* BiSeI [Pnma], (010) surface, 8.4 Å film: hybrid DFT (HSE06) theoretical energy gap 2.43 eV [measured: bulk BiSeI (SbSI type, Pnma): band gap = 1.32 eV]
* ordered CdS0.5Se0.5 [R3m], (11-20) surface, 8.6 Å thick film: DFT (PBE) ionization energy 5.86 eV
* ordered Sn0.5Si0.5 [P63mc]: DFT (PBE) highest phonon frequency at q = 0 for the cell used in the calculation 334.2 1/cm, enthalpy of mixing ΔH_mix with respect to pure P63/mmc silicon and P63/mmc tin 148.6 meV atom⁻¹
* ordered Ta0.5Nb0.5ReSi4 [P-1]: DFT (PBEsol) (remark: doubtful: it includes the strain energy of another functional's geometry) formation energy referenced to the C2/m phases of NbReSi4 and TaReSi4 -0.183 meV atom⁻¹